Simulation summary

compound	symmetry	case	theory	remark	result
reaction MoBr* + H* → Mo* + HBr* on Mo/Si-terminated tetragonal MoSi2(110)	-	-	rev-vdW-DF2	a lower path, on which other bonds change too, may exist	TS Mo···Br distance (bond cleavage) 4.62 Å; length of the forming Br-H bond in the transition state 1.60 Å; imaginary frequency of the transition state (magnitude, rigid slab) 348 cm⁻¹; q_Bader(ads) at the TS -0.31 e; E_ZPE(TS) − E_ZPE(IS) -0.06 eV
SnO₂ (P42/mnm) doped on the O site at an atomic ratio I/(I+O) of 3.12% (1.7×10²¹ cm⁻³)	-	neutral dopant array, unrelaxed cell (undoped r2SCAN lattice), site symmetry m, SOC off	r2SCAN	the same calculation in HSE06 missed its lab check; the host is distorted throughout the cell; another form is close in energy, and other methods may prefer it	calculated ΔEg on doping (host-like band edges) 0.268 eV
Cu diffusion along the coincidence interface of Ru(0001) with Ti(0001)	-	matched at 16:13 surface cells, rotated by 13.9°, Ti strained by 2.2% and 2.2%	RPBE	the same calculation in r2SCAN missed its lab check; an idealized interface; metastable, as the host can rebuild around the defect	Cu interstitial(cy) migration barrier along [21̄1̄0] 1.46 eV; Cu interstitial(cy) migration barrier along [011̄0] 1.46 eV
4H-SiC	-	complex formed by N at an interstitial site and a Cl atom occupying a C lattice site (Nᵢ–Cl_C), charge-state-specific ground-state geometry	HSE06	a charge isn't stable at this strain; not checked against measurements	variation in defect formation energy with Fermi level at the top of the valence band, charge state -1, isotropic volume change of -1.5% 376 meV; variation in defect formation energy with Fermi level at the top of the valence band, charge state -1, isotropic volume change of +1.5% -370 meV; formation enthalpy change of the defect in charge state -1 with -2% equibiaxial strain in the (001) plane, Fermi energy at the valence-band edge 1053 meV; formation enthalpy change of the defect in charge state -1 with uniaxial loading along [100] to -1% strain, preferred orientation, Fermi energy at the valence-band edge -59 meV; formation enthalpy change of the defect in charge state -1 with uniaxial loading along [100] to +1% strain, preferred orientation, Fermi energy at the valence-band edge -372 meV
Si(NH₂)(OH)₂-N(SiH₃)₂ + HO₂⁻ (O-O intact) in aqueous solution, Si-N bond cleavage (silicon nitride cluster model)	-	associative attack at 1 molar etchant, with 3 more water molecules included explicitly	ωB97M-V/SMD//B3LYP-D4	this method missed its lab check	Gibbs energy ΔG at 25 °C of the third intermediate (an adduct) referenced to infinitely separated reactants -2.2 kJ/mol; free energy of the adduct INT4 relative to the isolated reactants at 25 °C 38.4 kJ/mol; free-energy difference at 25 °C (fifth transition state, with Si–N cleavage, minus separated reactants) 40.1 kJ/mol; free energy of the product complex with respect to the isolated reactants at 25 °C -31.4 kJ/mol
pristine aluminum (111) substrate	-	surface Al atom (bonded to 9 Al, and to Cl of the adsorbate; 0.2 Å above the adsorbate-free surface's top heavy atom; one of 2 alike) beside intact adsorbed SiHCl3, 0.91 nm⁻² coverage	RPBE ΔSCF on r²SCAN+rVV10 geometries	its lab check passed, but had no case like this; partly dissociated, with a bond stretched by over 18%; at best metastable, as a reacted form is lower	Al 2p3/2 core-level binding energy relative to EF (calibrated against one experimental peak) 73.06 eV; Al 2p3/2 binding energy shift relative to the substrate peak 0.42 eV
a single Ta adatom on bare NiAl(110)	-	-	RPBE	the same calculation in r2SCAN+rVV10 missed its lab check on barriers	activation energy for adatom hopping along the easiest direction 0.733 eV; ΔE_hop, second easiest direction 0.926 eV
GaN(10-10), with one F on each top Ga and one H on each top N	-	Cl atom (in Cl2MoO2; bonded to Mo; one of 2 alike) of reacted MoO2Cl2 (turned into Cl2FMoO2 (with F from the slab, on F and Ga)), 1.01 nm⁻² coverage	HSE06 ΔSCF on r²SCAN+rVV10 geometries	its lab check passed, but had no case like this; other products may be lower	Cl 2p3/2 core ionization energy (relative to the vacuum level of the surface with no adsorbate, calibrated using one experimental peak) 204.64 eV
slab model of the orthorhombic Pca21 Hf₀.₅Zr₀.₅O₂ (001) surface (free-standing, 6 cation layers)	-	polar axis ∥ c, Hf–Zr alternating planes, 1×2 cell, 2(OH⁻ on +P face + H⁺ on −P face), 1 Ca on Hf and 1 V_O per 53 Å² cell, dopants at the +P surface, in its outermost cation layer	LDA on r²SCAN+rVV10 geometries	not checked against measurements; includes a lasting rearrangement of the host	Ca incorporation energy per Ca (rock-salt CaO in, monoclinic HfO₂ out) -0.537 eV per Ca
α-cristobalite SiO₂(101) with OSiMe3 and OH coverages of 2.4 and 2.4 nm⁻²	-	F atom (in a molecule with no bond to the surface; bonded to Cl; accepting an H bond from O; one of 2 alike) of intact adsorbed ClF3, 0.61 nm⁻² coverage	r²SCAN ΔSCF on r²SCAN+rVV10 geometries	its lab check passed, but had no case like this; one of several forms of this termination; at best metastable, as a reacted form is lower	F 1s core ionization energy (relative to the vacuum level of the surface with no adsorbate, calibrated using one experimental peak) 690.20 eV
a single Au adatom at an A step (with a square microfacet) of Ag(111)	-	-	transition-state theory on r²SCAN+rVV10	this method missed its lab check on barriers	step-down hop rate per path at 25 °C 73000 s⁻¹; step-down hop rate per path at 100 °C 2.1e+06 s⁻¹; step-down hop rate per path at 250 °C 9.2e+07 s⁻¹; step-down hop rate per path at 400 °C 7.6e+08 s⁻¹
a Ge vacancy near the interface of SiO2 on Si0.5Ge0.5(001) strained to Si	-	4.9 Å into the Si0.5Ge0.5 from interface 2, at a site bonded to 2 Ge + 2 Si	TASK	one site in one model; one charge is only metastable; a nearby site is lower; a lower state of another sort isn't counted; the defect moves or rebonds away from this site; the same calculation in HSE06 missed its lab check	energy of the -2/-3 transition level relative to the valence-band edge of Si₀.₅Ge₀.₅ 1.27 eV
SiHCl₃(ad) → SiHCl₂(ad) + Cl(ad) on Ni/Si-terminated NiSi(111) precovered with PF₃ at 2.6 × 10¹⁴ cm⁻²	-	cell cross-section 1.16 nm^2	rev-vdW-DF2	the layer rearranges into a higher form than its reference, and a lower one may exist; the saddle is mainly another motion than the bond's breaking	TS Cl···Si distance (bond cleavage) 2.10 Å; imaginary frequency of the transition state (magnitude, rigid slab) 87 cm⁻¹; q_Bader(ads) at the TS -0.11 e; E_ZPE(TS) − E_ZPE(IS) -0.04 eV
single Ti adatom on Ti(0001) with the in-plane lattice expanded by 3% in both directions	-	-	RPBE	the same calculation in r2SCAN+rVV10 missed its lab check on metal adatoms	adsorption energy relative to the free atom (negative = bound) -3.947 eV
the gas-phase ion-pair formation e⁻ + InH(NMe2) → InH⁻ + NMe2⁺ (rearranged) + e⁻	-	-	PBE0-D3(BJ)//ωB97X-D3(BJ)	not checked against measurements	thermochemical threshold Eth(0 K) 6.56 eV
the gas-phase dissociation ScCp2(SH)⁻ → ScCp(SH) + Cp⁻	-	-	ωB97M-V//ωB97X-D3(BJ)	not checked against measurements	dissociation energy at 0 K 3.13 eV
gas-phase dissociation ScPhCl2⁺ (rearranged) → ScPhCl⁺ + Cl	-	-	ωB97M-V//ωB97X-D3(BJ)	not checked against measurements	dissociation energy at 0 K 3.32 eV
wurtzite ZnO	P6₃mc	complex formed by an Al atom occupying a Zn lattice site and an Ag atom occupying a Zn lattice site (Al_Zn–Ag_Zn), charge +1, C1 symmetry, local vibrational mode: the 2nd highest of 8, mainly a stretch of O-Al	RPBE at r²SCAN's lattice	its lab check passed, but had no case like this	harmonic wavenumber ν̃ 693 cm⁻¹
ferroelectric orthorhombic HfO₂	-	complex formed by H at an interstitial site and an Al atom occupying a Hf lattice site (Hᵢ–Al_Hf), charge 0, C1 symmetry, local vibrational mode: the 2nd highest of 2, a bend or wag of H across its bond to O	r2SCAN	-	harmonic wavenumber ν̃ 1105 cm⁻¹; harmonic vibrational frequency of the deuterated defect (H → D) 813 cm⁻¹; harmonic LVM frequency with one ¹⁶O located 0.98 Å from the defect H replaced by ¹⁸O 1103 cm⁻¹
rhombohedral perovskite LaAlO₃	-	La monovacancy (V_La), total spin moment of 1 μB in the -2 charge state and 0 μB in the -3 charge state	HSE06	-	ΔQ (-2/-3) 4.41 amu^½ Å; largest single-atom relaxation between charge states -2 and -3 0.21 Å
a-InGaZnO (In:Ga:Zn = 2:1:1)	-	Zn atom (bonded to 4 O; 2.92 Å from the defect) at an O vacancy (charge +2; the missing O was bonded to 1 In, 2 Ga and 1 Zn; nearest metals In at 1.9 Å, Ga at 2.2 Å, Zn at 2.2 Å, Ga at 2.3 Å and Zn at 2.9 Å)	HSE06 on r²SCAN geometries	such values missed their lab check; a learned potential made the glass	electric quadrupole interaction constant C_Q(⁶⁷Zn) 23.3 MHz
one Ir adatom on strained Pt(111) (εxx = εyy = +1.5%)	-	-	PBEsol	the same calculation in r2SCAN+rVV10 missed its lab check on metal adatoms; functionals disagree on its spin	adsorption energy relative to the free atom (negative = bound) -5.941 eV
single Y adatom on a WSe₂ monolayer	-	-	PBEsol	the same calculation in r2SCAN+rVV10 missed its lab check on barriers; a closer site of lower spin may have been missed; assumes that the spin changes freely along the path	activation energy for adatom hopping along the easiest direction 0.602 eV
HfZrO₄	Pc	complex formed by an Y atom occupying a Zr lattice site and a N atom occupying an O lattice site (Y_Zr–N_O), ordered phase of the alloy, minimum-energy defect configuration at each q	r2SCAN	not checked against measurements	relaxation volume in charge state 0 10.0 Å3; formation energy sensitivity to equibiaxial tensile strain in the (001) plane for the defect with charge 0, ∂E_form/∂ε -136 meV/%; strain derivative of the defect formation energy under uniaxial tension along [100], charge state 0 42 meV/%